Computed values

At the ωB97M-V/C-PCM//B3LYP-D4 with no outer waters level, [WO2F3(OH)]²⁻ + HF ⇌ [WO2F4]²⁻ + H2O in water (remark: not checked against measurements, and ωB97M-V/SMD's mean absolute error on binding constants is 8.1 log units) shows a log Keq at 25 °C of 8.4.
At the ωB97M-V/SMD//B3LYP-D4 with no outer waters level, the aqueous equilibrium [GeF2(OH)2(H2O)2] + HF ⇌ [GeF3(OH)(H2O)2] + H2O (remark: not checked against measurements, and ωB97M-V/SMD's mean absolute error on binding constants is 8.1 log units) shows a log Keq at 25 °C of 6.3 and a standard Gibbs free energy of reaction at 25 °C of -36.1 kJ/mol.
According to PBE0-D3(BJ)/SMD//B3LYP-D4 with 12 explicit outer waters, the aqueous-phase ligand exchange between [TaO(OH)3(H2O)2] and CH4N2O yielding [Ta(CH4N2O)(OH)5] + H2O (ligand, in any protonation state: urea) (remark: not checked against measurements, and ωB97M-V/SMD's mean absolute error on binding constants is 1.8 log units) has a log Keq at 25 °C of 1.2.
According to ωB97M-V/SMD//B3LYP-D4 with no outer waters, the aqueous-phase ligand exchange between [RuO(OH)4] and H2O2 yielding [RuO(O2)(OH)2(H2O)] + H2O (ligand, in any protonation state: peroxide) (remark: not checked against measurements, and ωB97M-V/SMD's mean absolute error on binding constants is 8.1 log units; a ligand is largely a radical, so the oxidation state is only formal) has a log Keq at 25 °C of 5.0 and a standard Gibbs free energy of reaction at 25 °C of -28.7 kJ/mol.
According to ωB97M-V/SMD//B3LYP-D4 with no outer waters and a literature proton hydration energy, the aqueous equilibrium [TaO(OH)3(H2O)2] + C2F3O2⁻ + H⁺ ⇌ [Ta(C2F3O2)(OH)4(H2O)] + H2O (ligand, in any protonation state: trifluoroacetate) (remark: not checked against measurements, and ωB97M-V/SMD's mean absolute error on binding constants is 8.1 log units) has a log Keq at 25 °C of 4.7 and a standard Gibbs free energy of reaction at 25 °C of -26.5 kJ/mol.
According to ωB97M-V/C-PCM//B3LYP-D4 with no outer waters, [Hf(OH)6]²⁻ + HF ⇌ [HfF(OH)5]²⁻ + H2O in water (remark: not checked against measurements, and ωB97M-V/SMD's mean absolute error on binding constants is 8.1 log units) has a log Keq at 25 °C of 14.7.
At the r2SCAN-D4/SMD//B3LYP-D4 with no outer waters and a literature proton hydration energy level, the formation of [TiOCl2(H2O)3] and H2O from [TiCl(OH)3(H2O)2], Cl⁻ and H⁺ in aqueous solution (remark: not checked against measurements, and ωB97M-V/SMD's mean absolute error on binding constants is 8.1 log units; a structure keeps a stray imaginary mode) shows a log Keq at 25 °C of 5.2.
According to ωB97M-V/SMD//B3LYP-D4 with 12 explicit outer waters, the aqueous equilibrium [TiOF4]²⁻ + HF ⇌ [TiF5(OH)]²⁻ (remark: not checked against measurements, and ωB97M-V/SMD's mean absolute error on binding constants is 1.8 log units) has a log Keq at 25 °C of 6.9 and a standard Gibbs free energy of reaction at 25 °C of -39.6 kJ/mol.
At the PBE0-D3(BJ)/SMD//B3LYP-D4 with no outer waters level, the aqueous-phase ligand exchange between [As(OH)3] and C3H4O4 yielding [As(C3H3O4)(OH)2] + H2O (ligand, in any protonation state: malonate) (remark: not checked against measurements, and ωB97M-V/SMD's mean absolute error on binding constants is 8.1 log units) shows a log Keq at 25 °C of -0.9.
At the LC-ωPBE-D3(BJ)/SMD//B3LYP-D4 with no outer waters level, the aqueous equilibrium [Zr(OH)4(H2O)2] + C6H8O7 ⇌ [Zr(C6H5O7)(OH)(H2O)4] + H2O (ligand, in any protonation state: citrate) (remark: not checked against measurements, and ωB97M-V/SMD's mean absolute error on binding constants is 8.1 log units) shows a log Keq at 25 °C of 11.6.
According to LC-ωPBE-D3(BJ)/SMD//B3LYP-D4 with no outer waters, NH3 binding to [TiO(H2O)5]²⁺ in water (giving [TiO(NH3)(H2O)4]²⁺ + H2O) (remark: not checked against measurements, and ωB97M-V/SMD's mean absolute error on binding constants is 8.1 log units) has a log Keq at 25 °C of 6.2.
According to r2SCAN-D4/SMD//B3LYP-D4 with no outer waters, the aqueous equilibrium [B(OH)4]⁻ + C2H2O4 ⇌ [B(C2O4)(OH)2]⁻ + 2 H2O (ligand, in any protonation state: oxalate) (remark: not checked against measurements, and ωB97M-V/SMD's mean absolute error on binding constants is 8.1 log units) has a log Keq at 25 °C of 15.1.